Computed values

According to DFT-PBEsol, the 4-formula-unit SrTiO3 perovskite supercell with 1 Zr substituted for Ti (film orientation: (001), biaxial strain: -1%, SG: P1, axes: pseudocubic, a ≤ b) (remark: not checked against measurements; for one orientation of the dopants; the cell is polar, so this may be a frozen ferroelectric's response; its symmetry isn't settled; omits the quantum motion that keeps real SrTiO3 non-polar; includes local shifts around the defects) has an ionic polarization from formal charges of 12.1 μC/cm².

At the r2SCAN+rVV10 level, rutile TiO2 with 1 Nd for Ti and 1 interstitial H in 8 formula units (lowest arrangement found, stress-free, space group P1, the ideal rutile cell's axes a ≤ b) (remark: not checked against measurements; the rutile cell is partly reconstructed; the cell is polar, so this may be a frozen ferroelectric's response; undoped rutile TiO2 comes out much too soft; includes local shifts around the defects) shows an ionic polarization from formal charges of 23.1 μC/cm².

At the DFT (LDA) level, TiO2 (rutile phase, 8-f.u. supercell, 1 Ti replaced with Zr) (coherent (101) epilayer on MoO2 substrate, SG P1, ideal rutile crystal axes) (remark: not checked against measurements; for one orientation of the dopants; the cell is polar, so this may be a frozen ferroelectric's response; undoped rutile TiO2 comes out much too soft; includes local shifts around the defects) shows an ionic polarization from formal charges of 6.8 μC/cm².